First-principles data

At the PBEsol on HSE06 geometries level, sulfur replacing oxygen neighboring silicon replacing hafnium (S_O–Si_Hf) in monoclinic HfO2 (charge +1, spin 1/2, on the O site with 4 Hf at a mean 2.20 Å, about C1 symmetry, nucleus: Hf with 6 O at 1.99 to 2.22 Å and 1 S at 2.57 Å, 2.57 Å from the atom with the most spin) (remark: this charge is never the stable one; the isotropic part lacks core polarization) shows an isotropic hyperfine coupling constant of ¹⁷⁷Hf of 6.03 MHz and a ¹⁷⁷Hf anisotropic hyperfine parameter b (A∥ = a + 2b) of 4.69 MHz.
According to HSE, rhodium replacing hafnium (Rh_Hf) in ZrHfO4 (space group No. 7) (polar orthorhombic phase, Hf and Zr in alternate (001) planes, charge -2, spin 1/2, about C1 symmetry, nucleus: Hf with 7 O at 2.07 to 2.24 Å, 3.55 Å from the atom with the most spin) (remark: hardly checked against measurements for such a metal; the isotropic part lacks core polarization) has an isotropic hyperfine coupling constant of ¹⁷⁷Hf of -1.10 MHz and a ¹⁷⁷Hf anisotropic hyperfine parameter b (A∥ = a + 2b) of 0.20 MHz.